Simulation summary

ZrNb5 (Cmmm) was studied in r2SCAN meta-GGA, where its formation energy equals 0.06 eV/atom.
Mg₈Zn₂Ga (C2/m) was studied in r2SCAN meta-GGA, where its plasma frequency equals 5.61 eV, its rms Fermi velocity equals 8.79 ×10⁵ m/s, its resistivity times mean free path equals 14.5 ×10⁻¹⁶ Ω m², its lowest plasma frequency equals 5.54 eV, its highest plasma frequency equals 5.71 eV and its resistivity times mean free path along best axis equals 14.1 ×10⁻¹⁶ Ω m².
CsPb(CO₃)F (P-6m2) was studied in r2SCAN shifted to the HSE06 gap, where its refractive index at 589 nm (across c) equals 1.87 and its refractive index at 589 nm (along c) equals 1.74.
Within r2SCAN meta-GGA, V4InC2P (P-6m2) is found to have a states at the Fermi level of 0.56 per eV per atom.
Nb8Pd (I4/mmm) was studied in r2SCAN meta-GGA, where its volume equals 17.7 Å³/atom.
Rb2GaPu3O12 (C2/m) was studied in r2SCAN+U, where its magnetic moment equals 0.17 μB/atom.
Within r2SCAN meta-GGA, Cs₃ReCl₂F₆ (C2/m) is found to have a sizes of spin moments (with spin-orbit coupling, Re) of 0.88 μB and a net spin moment (with spin-orbit coupling) of 1.93 μB per formula unit.
BaPdPuS₃ (P2₁/m) was studied in r2SCAN meta-GGA, where its magnetic moment equals 0.00 μB/atom.
HoAl (Pbcm) was studied in r2SCAN meta-GGA, where its mean Bader basin volume (Ho) equals 19.4 Å³ and its mean Bader basin volume (Al) equals 26.3 Å³.
BTe (R-3m) was studied in r2SCAN+rVV10, where its nearest neighbours (B–B) equals 1.68 Å and its nearest neighbours (B–Te) equals 2.30 Å.
Sc₅As₂Se₂ (Cmce) was studied in r2SCAN meta-GGA, where its log moment slope with log volume equals 5.44 and its hydrostatic bulk modulus equals 79.9 GPa.
Eu₅Si₃O₁₂F (P-1) was studied in r2SCAN meta-GGA, where its resistivity times mean free path along worst axis equals 286 ×10⁻¹⁶ Ω m² and its spin polarisation of current equals 100 %.